{"formula": "rhombohedral stannum indium sulfide", "sg": "R3m", "xc": "r²SCAN", "effective mass of holes in the a–b plane [mₑ]": 3.5, "hole effective mass along the c axis [mₑ]": 1.6}
{"formula": "monoclinic Mn7V5O16", "sg": "P21/c", "xc": "r2SCAN+U", "effective hole mass along a direction tilted 3° from the normal to the a–b plane [mₑ]": 6.3, "hole effective mass along [010] [mₑ]": 12, "hole effective mass at 3° from the a axis [mₑ]": 18}
{"formula": "rhombohedral GaRuF6", "sg": "R-3", "xc": "r²SCAN", "effective mass of holes in the a–b plane [mₑ]": 14, "hole effective mass along the c axis [mₑ]": 43}
{"formula": "rhombohedral Cu2Ti3P6TeO24", "sg": "R3", "xc": "r²SCAN", "hole effective mass along the c axis [mₑ]": 23}
{"formula": "triclinic C18H14Cl4N2O6", "sg": "P-1", "xc": "r2SCAN+rVV10", "hole effective mass at 6° from the a axis [mₑ]": 2.2, "mh* at 17° from [1−11] [mₑ]": 8.0}
{"formula": "orthorhombic CsAgPuSe3", "sg": "Cmcm", "xc": "r2SCAN+rVV10", "hole effective mass along the c axis [mₑ]": 0.73, "m*h,a [mₑ]": 4.1}
{"formula": "monoclinic Rb2SrCl6", "sg": "C2/m", "xc": "r2SCAN+rVV10", "hole effective mass along [010] [mₑ]": 5.7, "hole effective mass at 2° from the a axis [mₑ]": 7.5, "effective hole mass along a direction tilted 2° from the normal to the a–b plane [mₑ]": 26}
{"formula": "RbCuCl3", "sg": "Pbcn", "xc": "r2SCAN+rVV10", "hole effective mass along the c axis [mₑ]": 4.8}